Calculated properties

monoclinic Mo3VSe7Te (Cm), I(Se) (site 3 of 5), 1 of 28 replaced / SOGGA11 / DOS near EF (about ±0.4 eV) 0.396 states/eV per atom
trigonal Pd-Au-Sn-Bi compound PdAuSnBi (11-20) surface (P3m1), 6.4 Å thick film / DFT-HSE06 (remark: doubtful) / DOS near EF (about ±0.2 eV) 0.576 states/eV per atom